Computed values

Al2O3/Ge(001) interface, O atom (bonded to 2 Al at 1.67 to 1.69 Å with an angle of 123°; 6.3 Å into the amorphous Al2O3 from the interface) in a stack by PBEsol ΔSCF on HSE06 geometries (remark: atoms' shifts narrowly missed their lab check; one small model of the interface) → ΔBE(O 1s) vs. the amorphous Al2O3 interior mean -1.06 eV, initial-state contribution to the O 1s core-level shift relative to the mean line inside the amorphous Al2O3 -1.09 eV, screening contribution to the O 1s binding energy shift relative to the average in the amorphous Al2O3 interior 0.03 eV
alpha-quartz SiO2, B-S pair (B_Si–S_O), charge -1, C1 symmetry, local vibrational mode: the 2nd highest of 2, in a phonon gap by RPBE at r2SCAN's lattice (remark: its lab check passed, but had no case like this; may lie within the host's longitudinal optical band) → harmonic wavenumber ν̃ 883 cm-1
thermal ALD of ruthenium films on Ru(0001) from the amidinate precursor Ru(Me-amd)2(CO)2 with Zn(C2H5)2 as the second reactant, doses: 10 Pa for 2 s then 100 Pa for 10 s, with 5 s purges, Me-amd: N,N'-dimethylacetamidinate by a mean-field microkinetic model on r2SCAN+rVV10//rev-vdW-DF2 (worse than guessing on published processes) (remark: this model missed its lab check; the model has no sink for the precursor's carbon, so any that stays limits growth; the cycles deposit an excess of the co-reactant's metal, with solid C favoured; the co-reactant alone keeps depositing its own metal) → net Ru deposition per ALD cycle at 100 °C 0.00 atoms/nm²
elementary step *HBr → *Br + *H on the N/Ti-terminated (100) surface of TiN by harmonic transition-state theory on RPBE//rev-vdW-DF2 (remark: no saddle was found on the path; a reactant or product has no intact minimum) → log10 of the site-normalized backward rate constant in s⁻¹ at unit coverages, 300 °C 2.7
Be (P63/mmc), cleavage on the (11-20) plane, cut between atomic planes 1.13 Å apart by r²SCAN → rigid-body separation energy E_sep at a crack opening of 0.15 Å 0.156 J/m², rigid-body separation energy E_sep at a crack opening of 0.3 Å 0.532 J/m², rigid-body separation energy E_sep at a crack opening of 0.45 Å 1.021 J/m², rigid-body separation energy E_sep at a crack opening of 0.54 Å 1.336 J/m², rigid-body separation energy E_sep at a crack opening of 0.6 Å 1.547 J/m², rigid-body separation energy E_sep at a crack opening of 0.8 Å 2.218 J/m²
a-InGaZnO4 model prepared by cooling at 3 K/ps, In atom (neighbours O at 2.03, 2.09, 2.20, 2.24 and 2.34 Å; nearest metal Zn at 2.88 Å; 2.65 Å from the defect) at interstitial H (charge +1; as a hydroxyl; nearest metals Zn at 2.5 Å, Zn at 2.6 Å, In at 2.7 Å, Zn at 2.9 Å and Zn at 3.0 Å) by HSE06 ΔSCF on r2SCAN geometries (remark: not checked against measurements; a learned potential made the glass; without the cell's charged background, about 0.2 eV higher per unit of positive charge) → In 3d core-level shift (CLS) from the mean In binding energy in the pristine film 0.69 eV
gaseous IrH(chd), name: (1,3-cyclohexadiene)hydridoiridium by ωB97M-V//ωB97X-D3(BJ) → Ir 5d character of the excess-electron orbital in the relaxed anion 51 %, C 2p character of the excess-electron orbital in the relaxed anion 35 %, portion of the geometry-optimised anion's extra-electron orbital falling outside the shells occupied in the free atoms 11 %, rms radius of the added electron's orbital at the anion equilibrium geometry 1.9 Å
amorphous InGaZnO_x (In/Ga/Zn molar ratio 3/1/2), O atom (bonded to 2 In and 2 Zn; 3.69 Å from the defect) at an O vacancy (charge +2; the missing O was bonded to 2 In, 1 Ga and 1 Zn; nearest metals In at 2.1 Å, In at 2.3 Å, Ga at 2.4 Å, Zn at 2.9 Å and Ga at 3.3 Å) by LAK on r2SCAN geometries (remark: such values missed their lab check; a learned potential made the glass; includes a lasting rearrangement of the glass) → ¹⁷O C_Q 2.12 MHz
α-GeTe (R3m), interstitial Ru by r2SCAN+rVV10 → shortest Ru–Ge separation, defect charge +1 2.46 Å, shortest Ru–Ge separation, defect charge -1 2.47 Å, shortest Ru–Ge separation, defect charge -2 2.43 Å
fluorite-type CoSi2 (Fm-3m), Cr on Co's site by r²SCAN (remark: not checked against measurements) → relaxation volume 7.3 Å^3, local magnetic moment on the solute atom 2.1 Bohr magnetons, defect-induced change in total magnetic moment 2.6 Bohr magnetons, biaxial strain coefficient of the defect formation energy ((001) plane, tensile positive), lowest value over all orientations -187 meV/%, largest (most positive or least negative) strain derivative of the formation energy among defect orientations, (001) biaxial tension -14 meV/%, strain derivative of the defect formation energy for uniaxial stress along [100] (tensile strain positive), minimum over defect orientations -59 meV/%
gas-phase reaction MoO2Br2 + Si(CH3)(OSiH3)3 → MoO(OSi(OSiH3)3)(CH3)Br2, second reactant: a molecular model of a methyl; surface modeled: a low-k organosilicate by r2SCAN-D4//ωB97X-D3(BJ) (ωB97X-V for some structures) (remark: not checked against measurements; another of the model's groups binds in the highest saddle, which may lie too low) → enthalpy barrier at 298 K with respect to the free reactants on the singlet potential energy surface 126.0 kJ/mol
AlN (P6_3mc), ordered Fe-for-Al substitution (1 per 8 Al sites), wurtzite, charge-neutral Al7FeN8 supercell, space group P3m1, uniaxial tension along [0001], other stress components relaxed by r²SCAN (remark: not checked against measurements; earlier instabilities weren't tested) → ideal strength in tension (first peak of the true stress vs. strain curve) 40.9 GPa, nominal tensile strain at the stress maximum 15 %, change in ideal tensile strength relative to the pure host -4.4 %
Cl-covered Si(100)-p(2×1) with all dimers doubly occupied (one Cl per dimer Si), C atom (bonded to H, C and N; one of 2 alike) of intact adsorbed 1,3-dimethylimidazol-2-ylidene, 0.85 nm⁻² coverage by PBEsol ΔSCF on r2SCAN+rVV10 geometries (remark: not checked against measurements; a bond of the surface opens; less sure, as electrons probably drifted into a level that the hole pulls down) → core-level C 1s binding-energy shift (relative to C bonded to H, C and N in gaseous IMe) 0.80 eV
gas-phase dissociative electron attachment e⁻ + Ni(EtCp)H → NiH + EtCp⁻ by ωB97M-V//ωB97X-D3(BJ) (remark: not checked against measurements) → thermochemical reaction threshold ΔE(0 K) 1.00 eV
clean (110) facet of rutile-structured SnO2, reaction Sn* + TiCl4(g) → [1 Ti in Sn's place]* + SnCl4(g) at a top Sn atom (originally bonded to 5 O), periodic surface cell, 1.29 nm² in area by RPBE//r2SCAN+rVV10 (remark: not checked against measurements; sensitive to the slab's thickness) → ΔE_rxn of the conversion -0.93 eV
amorphous Al2O3 with 7.2 OH/nm², reaction O-H* + Mo(NMe2)4 → O-Mo(NMe2)3* + HNMe2 (Mo(NMe2)4 = tetrakis(dimethylamido)molybdenum), 1.11 nm² of surface per supercell by HSE06-D3(BJ)//r2SCAN+rVV10 (remark: r2SCAN+rVV10 missed its lab check on barriers; a lower path may exist; a lower, reacted state exists; a structure isn't fully relaxed; one patch of a glass that a learned potential made; the slab has a lower form) → surface reaction barrier starting from the adsorbed state 0.39 eV
SiClF adsorbed on Si-terminated NiSi2(111) by RPBE//rev-vdW-DF2 (remark: the same calculation in rev-vdW-DF2 missed its lab check) → formation energy relative to HF(g), SiH4(g), HCl(g) and H2(g) -1.61 eV
tetragonal P42/nmc ZrO2 with La substituting 12.5% of the cation sites and charge-compensating vacancies on 3.12% of the O sites, on a (111) polar-phase template at +2% epitaxial strain, in its own energetically favored orientation, one Zr28La4O62 quasirandom configuration by LDA (remark: not checked against measurements; the tetragonal cell is distorted, and is tetragonal only on average) → ⟨ε∞⟩ 5.40
the gas-phase ion-pair formation e⁻ + SiCpF2 → SiCpF⁺ + F⁻ + e⁻ by ωB97M-V//ωB97X-D3(BJ) (remark: not checked against measurements) → thermochemical reaction threshold ΔE(0 K) 9.10 eV
isolated neutral Cd–Re atom pair, lowest state identified, negative values mean the rhenium end is negative by scalar-relativistic r2SCAN → dipole moment at a separation of 0.4 Å -0.44 D, dipole moment at a separation of 0.45 Å 1.96 D, dipole moment at a separation of 0.5 Å 2.19 D, dipole moment at a separation of 0.6 Å 0.48 D, dipole moment at a separation of 0.7 Å 1.42 D, dipole moment at a separation of 0.8 Å 0.77 D
gaseous AlCl(NH3), name: amminechloroaluminium by ωB97M-V//ωB97X-D3(BJ) → Al 3s character of the orbital vacated on vertical ionization 59 %, Al 3p character of the orbital vacated on vertical ionization 15 %, Cl 3p character of the orbital vacated on vertical ionization 14 %, N 2p character of the orbital vacated on vertical ionization 5 %, rms radius of the orbital vacated by ionization without geometry relaxation 1.9 Å
LiCo6Ge6 (P6/mmm), crystal structure from r2SCAN by HSE06 + Boltzmann transport with a constant mean free path (remark: the same calculation in r2SCAN missed its lab check; the mean Hall coefficient's sign depends on the scattering that is assumed; so anisotropic that a polycrystal's value can lie far from the mean) → nH(295 K) from the magnitude of the mean Hall coefficient 11.8 ×10²² cm⁻³, Hall mobility at 295 K normalized to a 1 nm mean free path 0.340 cm²/Vs
isolated slab with 8 metal-atom layers built from bulk P42/nmc HfO2 in the (100) orientation, indexing cell: 3.6 × 3.6 × 5.2 Å, adsorbate: O (as peroxide), coverage per face: 3 O per 37 Å² cell by r2SCAN+rVV10 (remark: the same calculation in HSE06 missed its lab check; it may have no barrier to the lower form; only metastable; the k-mesh can miss a band edge) → ionization energy (IE) from the bulk VBM to the higher of the two faces' vacuum levels 9.05 eV, bulk-referenced ionization potential on the side with the lower vacuum level 8.65 eV
decomposition of surface-bound SiBrN(CH3)2 to surface-bound N(CH3)2 and SiBr on silicon-terminated tetragonal MoSi2(112) by optB88-vdW//rev-vdW-DF2 (remark: not checked against measurements; the surface itself rearranges) → ΔE_rxn (species adsorbed separately) 0.08 eV
beta-Si3N4, P at the Si position (P_Si), charge 0, spin 1/2, about C1 symmetry, nucleus: N with 1 P at 1.68 Å and 2 Si at 1.74 to 1.76 Å, 1.68 Å from the atom with the most spin by r2SCAN on HSE06 geometries (remark: this charge is never the stable one) → ¹⁴N nuclear quadrupole coupling constant -2.79 MHz, atomic spin population (Voronoi partitioning) 0.074 electrons
wurtzite InN, Ge at the In position (Ge_In), charge state +1 by PBEsol (remark: the host's gap nearly or wholly closes in this functional) → Ge self-force constant along the softest principal axis 20.7 eV/Å², Ge self-force constant in the principal direction of intermediate stiffness 21.0 eV/Å², on-site force constant of Ge along the stiffest direction 21.0 eV/Å²
rock-salt MgO, H-H pair (H_i–H_i), charge +1, spin 1/2, about D2h symmetry by PBEsol on HSE06 geometries (remark: this charge is never the stable one) → sum of H atomic spin populations 0.40 electrons, sum of Mg atomic spin populations 0.08 electrons, sum of O atomic spin populations 0.52 electrons
sinoite (Si2N2O), N-O pair (N_O–O_N), charge -2, atom: Si with 3 N at 1.80 to 1.81 Å, 1 O at 2.27 Å and 1 Si at 2.39 Å, 1.3 Å from the defect by PBEsol ΔSCF on r2SCAN geometries (remark: such values missed their lab check; the frozen core may make Si's shifts 10 to 20% too large) → ΔEB(Si 2p) relative to the perfect crystal -2.11 eV
molybdenum film growth reaction MoO2Cl2(g) + 3 CH3CH(CH3)OH(g) → Mo(s) + 3 CH3C(CH3)O(g) + 2 HCl(g) + 2 H2O(g) by rev-vdW-DF2 (remark: this method missed its lab check, putting depositions too far uphill) → electronic energy of reaction 2.71 eV, Gibbs reaction energy at 200 °C, all gases at 1 bar each 0.10 eV, Gibbs reaction energy at 300 °C, all gases at 1 bar each -0.37 eV, Gibbs reaction energy at 400 °C, all gases at 1 bar each -0.84 eV
reaction Ru(EtCp)2* → Ru(EtCp)* + (EtCp)* on Ru/Si-terminated CsCl-type RuSi(110) by harmonic transition-state theory on RPBE//rev-vdW-DF2 (remark: the saddle is mainly another motion than the bond's breaking) → log10 of the site-normalized backward rate constant in s⁻¹ at unit coverages, 300 °C -7.4, log10 γ at 300 °C, γ = reaction probability per gas-surface collision -31.0
gas-phase dipolar dissociation e⁻ + LaS → La⁺ + S⁻ + e⁻ by CCSD(T)//ωB97X-D3(BJ) (remark: not checked against measurements; an atom's spin-orbit lowering may be too small) → thermochemical reaction threshold ΔE(0 K) 9.35 eV
Si(001)-(2×1):H surface, apart from the reacting sites, reaction SiH2Cl2(g) → SiH2Cl* + Cl* (dissociative adsorption; SiH2Cl goes to the P atom and Cl to the Si atom) at the two atoms of one dimer (bare Si and bare P), slab model with a 2.36 nm² lateral cell by HSE06-D3(BJ)//r2SCAN+rVV10 with a ωB97M-V cluster correction (remark: not checked against measurements) → reactant adsorption energy (negative if bound) -0.45 eV